We ran the RPA on a reaction (on r²SCAN's orbitals) on NiPdGe [P-62m] and found that its energy released on reaction with solid S (RPA) is 0.57 eV per S atom.